Computed values

gaseous HfCpF2, name: (cyclopentadienyl)difluorohafnium
functional: ωB97X-D3(BJ)
shortest center-to-ligand Hf-C distance: 2.455 Å
longest centre–ligand distance r$_{max}$(Hf–C): 2.508 Å
center-to-ligand Hf-F separation: 1.928 Å
cyclopentadienyl–hafnium–fluorine angle: 123 °
fluorine–hafnium–fluorine angle: 114 °

gaseous HfCpBr2⁺, singlet, cation of: dibromo(cyclopentadienyl)hafnium
functional: ωB97X-D3(BJ)
shortest center-to-ligand Hf-C distance: 2.419 Å
longest centre–ligand distance r$_{max}$(Hf–C): 2.447 Å
center-to-ligand Hf-Br separation: 2.438 Å
bromine–hafnium–bromine angle: 116 °
smallest Br–Hf–Cp bond angle: 121 °
θ$_{max}$(Br–Hf–Cp): 122 °

gaseous HfCp(OEt)3
functional: PBE0-D3(BJ)
shortest Hf-C distance, centre to ligand: 2.512 Å
upper end of the range of central Hf to ligand C distances: 2.523 Å
d_Hf-O (central atom-ligand bond): 1.926 Å
central Hf atomic charge from intrinsic atomic orbitals: 1.49 e
Bader charge of the central Hf atom: 2.55 e

gaseous HfCp2(OMe), name: bis(cyclopentadienyl)(methoxo)hafnium
functional: ωB97X-D3(BJ)
shortest center-to-ligand Hf-C distance: 2.454 Å
longest centre–ligand distance r$_{max}$(Hf–C): 2.542 Å
d(Hf–O): 1.955 Å
angle between the Hf–Cp centroid vectors: 133 °
θ$_{min}$(Cp–Hf–O): 111 °
∠(Cp–Hf–O)_max: 115 °